ordered PbS$_{0.75}$Se$_{0.25}$ (space group R$\bar{3}$m), external pressure of 1.5 GPa by PET-OMat-S (machine-learned potential) → volume 27 Å³ per atom
ZrSiSe (space group P4/nmm) by MACE-MPA-0 (machine-learned potential) → bulk modulus 95 GPa; vs experiment: bulk modulus = 80 GPa (tetragonal P4/nmm, 298 K, Birch-Murnaghan fit, B0' = 16, high-pressure synchrotron XRD)
ordered Sn$_{0.1}$Ge$_{0.9}$ (space group Imm2) by DFT-r2SCAN → lattice constant a 4.076 Å, lattice constant b 20.39 Å, lattice constant c 5.766 Å, density 5.353 g/cm³, mean distance to the nearest neighbour 2.473 Å
MnS (space group Cmc21) by HSE03 → magnetic moment 0.0 μB per atom
YSc$_2$In$_2$N$_5$ (space group P1) by DFT (LDA) → electron effective mass 0.47 electron masses
In4PAsSb2 (space group P3m1) by DFT-PBEsol → volume 31 Å³ per atom
Sc$_5$Nb (space group Pmm2) by PET-OMAD-S (machine-learned potential) → bulk modulus 64 GPa
ordered Mg$_{0.5}$Cd$_{0.5}$Cu$_2$O$_3$ (space group Cm) by DFT-PBE → largest spin moment on one atom 0.285 μB
CoCu$_2$Al (space group P3m1), external pressure of 10 GPa by RPBE → density of states within about 0.2 eV of the Fermi level 0.693 states/eV per atom, mean Fermi velocity 3.208 10⁵ m/s, spin polarisation near the Fermi level -34.42 %, largest spin moment on one atom 0.885 μB
AgGaOSe (space group Pmm2), external pressure of 2 GPa by PBE+D4 → density of states within about 0.2 eV of the Fermi level 0.347 states/eV per atom, mean Fermi velocity 6.025 10⁵ m/s
PbHgSe2 (space group R3m) by PBE+D3 → formation energy -0.2 eV per atom
lithium niobite (LiNbO$_2$), (0001) plane strained biaxially by +3% by DFT-PBEsol → hole mass (harmonic mean over directions) 0.562 m_e, energy relative to the unstrained cell 26.57 meV/atom, mean in-plane stress, positive in tension 14.82 GPa
beta′-ZnAg (space group Pm-3m) by DFT-PBEsol → density 9.473 g/cm³, mean distance to the nearest neighbour 2.702 Å, lattice constant a 3.120 Å, mean distance from the Zn site to its 8 nearest neighbours 2.702 Å; vs experiment: a = 3.15 Å (β, CsCl type)
VFe$_2$Be (space group Fm$\bar{3}$m) by DFT-PBEsol → formation energy -0.3 eV per atom
Sr2RuNbO6 (space group I4/m), +1.6% biaxial strain in the (001) plane by revPBE → density of states within about 0.2 eV of the Fermi level 0.323 states/eV per atom, spin polarisation near the Fermi level -82.69 %, largest spin moment on one atom 0.677 μB
YScTa2O8 (space group Cm), lattice parameters set to LaScTa2O8 values by DFT-PBEsol → computed band gap 3.5 eV